Formula	Case	Theory	Remark	Overall barrier (largest rise from any state to a later one, desorption included) [eV]
bare In0.5Ga0.5As(110)	etch step *AsH2 + *AsH → *As + AsH3(g) (AsH3 forming from AsH2 and a neighbouring AsH; once the site has reacted with 3 HBr), 1.46 nm² cell	r²SCAN+rVV10	not checked against measurements; a better way to the gas may need less; a higher saddle may lie on the way; the alloy is an ordered stand-in; the initial surface may have a lower form	1.87
CaF<sub>2</sub> (111)	ligand transfer F* + Hhfac → hfac* + HF, which hands hfac to a top Ca atom (originally bonded to 7 F), surface area of 1.52 nm² per cell	r²SCAN+rVV10	this method missed its lab check on barriers; a higher saddle may lie on the way; a lower path may exist; no saddle was found	1.05